First-principles data

crystal; symmetry; case; method; remark; result; experiment
V3B4; Immm; -1% uniaxial strain along [100]; GGA-PBEsol; -; min. optical phonon freq. at Γ (imag. as negative) 254.6 cm-1; -
ZrGaAl2; I4/mmm; -; LDA; -; formation enthalpy -0.54 eV per atom; -
Ba2Y2O5; C2/m; -; ωB97X; -; calculated E_g (direct) 9.432 eV; -
Ca3Te2Se; Immm; -; HSE; -; "calculated E_g (direct) 2.977 eV; direction-averaged hole mass m_h (harmonic mean) 0.355 m₀; shear modulus (VRH average) 27.99 GPa; polycrystalline Young's modulus (Hill) 68.82 GPa; Voigt-Reuss-Hill Poisson ratio ν_VRH 0.229; aggregate compressional wave velocity V_P 4.386 km s⁻¹"; -
Sn2CSi; C2; -; GGA-PBEsol; -; average nearest-neighbor distance at the 4-coordinate C site 1.999 Å; -
half-Heusler TiFeTe; -; -; PET-OMAD-S (machine-learned potential); -; "aggregate compressional wave velocity V_P 5.965 km s⁻¹; transverse sound velocity v_t of the polycrystalline aggregate 2.732 km s⁻¹; Debye temperature (elastic) 360.1 K"; -
ordered Sn0.5Si0.125Ge0.375; R3m; -; GGA-PBEsol; -; DOS within ~0.2 eV of E_F 0.135 states/eV per atom; -
TiZr2S6; C2/m; -; rVV10; -; bulk modulus B 40 GPa; -
HgZnCdSe3; Cc; +2% uniaxial strain along [010]; HSE; without LO-TO splitting; top zone-centre optical mode 200 cm-1; -
ordered Bi2S0.5Se2.5; C2/m; -; GGA-PBEsol; -; min. optical phonon freq. at Γ (imag. as negative) -55.41 cm-1; -
TiRu4Al3; P4/mmm; -; PET-OMat-S (machine-learned potential); -; "shear modulus (VRH average) 94.81 GPa; polycrystalline Young's modulus (Hill) 245.6 GPa; C11 327.6 GPa; C12 123.7 GPa; C13 144.4 GPa; C33 316.4 GPa"; -
Ca3AgIn2; P4/mmm; -; LAK; -; formation enthalpy -0.43 eV per atom; -
CoNi2Cu; P4/mmm; on the lattice of CoPt2Cu; r²SCAN; -; "DOS within ~0.2 eV of E_F 0.818 states/eV per atom; mean carrier speed at the Fermi energy 3.431 10⁵ m/s; spin polarization near E_F -60.13 %; maximum local spin moment 2.184 μB"; -
Li2CdSnS4; I-42m; +3% biaxial strain in the (001) plane, other dimensions held; RS-DDH; -; calculated E_g (direct) 3.238 eV; unstrained Li2CdSnS4 (orthorhombic, Pmn21): band gap 3.26 eV
NaTaO2; P63/mmc; -; GGA-PBEsol; -; Debye temperature (elastic) 526.7 K; -
YInV2O8; I-4; -; r2SCAN+D3(BJ)-ATM; -; formation enthalpy -2.77 eV per atom; -